DFT results

Within PBEsol ΔSCF on r2SCAN+rVV10 geometries, a C atom (in C12H15HfS; bonded to 3 H and C; one of 2 alike) of the adsorbed product of the step O-Hf(MeCp)2(OMe)* + H2S → O-Hf(MeCp)2(SH)* + MeOH (earlier: Hf(MeCp)2Me(OMe) binds at O-H and loses Me as CH4) on α-cristobalite SiO2(101) with 4.9 single silanols per nm² (coverage 0.61 per nm²) (remark: its lab check passed, but had no case like this; the product may have lower forms) is found to have a C 1s binding energy (referenced to the vacuum level of the adsorbate-free surface, calibrated to one measured line) of 290.27 eV.